| formula | symmetry | theory | remark | result |
|---|---|---|---|---|
| Cr5O16P4 | P-1 | r²SCAN+U | - | second-order elastic constant C11 140 GPa; second-order elastic constant C12 70.6 GPa; second-order elastic constant C13 61.0 GPa; second-order elastic constant C22 189 GPa; second-order elastic constant C23 51.8 GPa; second-order elastic constant C33 170 GPa |
| CrGa2S4 | P-1 | r²SCAN+rVV10 | - | second-order elastic constant C11 121 GPa; second-order elastic constant C12 32.4 GPa; second-order elastic constant C13 15.7 GPa; second-order elastic constant C22 103 GPa; second-order elastic constant C23 15.4 GPa; second-order elastic constant C33 53.6 GPa |
| strontium aluminate | C2 | r2SCAN | - | second-order elastic constant C11 147 GPa; second-order elastic constant C12 74.3 GPa; second-order elastic constant C13 52.2 GPa; second-order elastic constant C22 135 GPa; second-order elastic constant C23 44.2 GPa; second-order elastic constant C33 150 GPa |
| Nb2P | Pmma | r2SCAN | - | second-order elastic constant C44 125 GPa; second-order elastic constant C55 106 GPa; second-order elastic constant C66 131 GPa |
| Ag2BeS4Sn | I-4 | r2SCAN | - | second-order elastic constant C11 88.0 GPa; second-order elastic constant C12 58.3 GPa; second-order elastic constant C13 56.8 GPa; second-order elastic constant C33 77.2 GPa; second-order elastic constant C44 23.3 GPa; second-order elastic constant C66 32.9 GPa |
| AlBaZn2 | Cmcm | r2SCAN | elastically unstable | second-order elastic constant C11 85.6 GPa; second-order elastic constant C12 13.8 GPa; second-order elastic constant C13 34.5 GPa; second-order elastic constant C22 68.9 GPa; second-order elastic constant C23 20.3 GPa; second-order elastic constant C33 83.6 GPa |
| Li2MgSiO4 | P21/c | r2SCAN | - | second-order elastic constant C44 51.2 GPa; second-order elastic constant C55 63.6 GPa; second-order elastic constant C66 54.3 GPa; second-order elastic constant C15 3.8 GPa; second-order elastic constant C25 3.6 GPa; second-order elastic constant C35 6.4 GPa |
| CaPtGa2 | Cmcm | r2SCAN | - | second-order elastic constant C11 164 GPa; second-order elastic constant C12 57.4 GPa; second-order elastic constant C13 89.6 GPa; second-order elastic constant C22 95.4 GPa; second-order elastic constant C23 27.3 GPa; second-order elastic constant C33 98.0 GPa |